Calculated properties

With DFT-r2SCAN, we obtain for Cu2PdF8 (P2_1/c, no. 14) a hole mass 2° off [101] of 39 m_e and a hole effective mass along the b axis of 44 m_e.